DFT results

Q: What does LAK ΔSCF on r2SCAN geometries give for an O atom (neighbours Ga at 1.85 Å (which has 4 O), In at 2.08 Å (5 O), In at 2.09 Å (5 O)) in a-InGaZnO₄ at a low density of 5.53 g/cm³ (defect-free quenched configuration #3) (remark: not checked against measurements; a learned potential made the glass)?
A: The O 1s core-level shift (CLS) from the mean O binding energy in the pristine film is 0.04 eV.

Q: What does r2SCAN ΔSCF on r2SCAN+rVV10 geometries give for an O atom (bonded to C, and to Si of the surface) of intact adsorbed tBuCOOH on dried non-crystalline SiO₂ with strained, surface-exposed Si and free OH at an areal density of 1.4 nm⁻² (0.69 nm⁻² coverage) (remark: not checked against measurements; one small patch, and a learned potential made the glass; the surface is metastable, as it has a lower form; at best metastable, as a reacted form is lower)?
A: The core-level O 1s binding-energy shift (relative to O bonded to C in gaseous tBuCOOH) is 1.90 eV, the initial-state part of the O 1s shift (relative to O bonded to C in gaseous tBuCOOH) is 2.90 eV and the final-state (screening) part of the O 1s shift (relative to O bonded to C in gaseous tBuCOOH) is -1.00 eV.

Q: What does HSE06 ΔSCF on r2SCAN geometries give for an O atom (neighbours Ga at 1.91 Å (which has 4 O), Ga at 1.94 Å (4 O), Zn at 2.16 Å (4 O), In at 2.31 Å (5 O)) in non-crystalline In–Ga–Zn oxide with [In]:[Ga]:[Zn] = 2:1:1 (defect-free quenched configuration #1) (remark: not checked against measurements; a learned potential made the glass)?
A: The O 1s core-level shift (CLS) from the mean O binding energy in the pristine film is 0.50 eV.